First-principles data

Crystal, Space group, Case, Method, DOS near EF (about ±0.4 eV) [states/eV per atom]
Ti2Sn3Se10, P-1, "Ge substituting for Sn (site 2 of 2), 1 in 6", HSE06+D3(BJ), 0.268
tetragonal Sr3YZn4, P4/mmm, "neutral Zn-site vacancy (V_Zn) (5-fold site), 32-atom host supercell", DFT-PBEsol, 0.729
trigonal Sc3HfSn2C2, P3m1, -, hybrid DFT (HSE06), 0.277
monoclinic Si6C5Ge, Pm, "P at the C position (P_C) (site 5 of 5), 5% P-doped", hybrid DFT (HSE06), 0.094
orthorhombic Ba3Ag5, Cmcm, -, GAM, 0.522
tetragonal TiNi4P2, P4_2/mnm, "Te at the P position (Te_P), 1 of 8 replaced", r²SCAN+rVV10, 0.726
monoclinic MgNiSi3, C2/m, -, mBEEF, 0.232
hexagonal Sc3AlN2, P6_3/mmc, "O at the N position (O_N), 1 of 16 replaced", hybrid DFT (HSE06), 0.260